Computed values

formula	space group	functional	colour CIELAB (L*)	colour CIELAB (a*)	colour CIELAB (b*)	colour CIELAB (C*)
AgAu14Sn	P4/mmm	r2SCAN	85	7	17	18
LaMg7Ni5	Imm2	r2SCAN	79	3	0.00	3
Au2GaSn8	C2/m	r2SCAN	91	1	3	3
MgNi<sub>2</sub>Ir	Cmmm	r2SCAN	83	1	5	5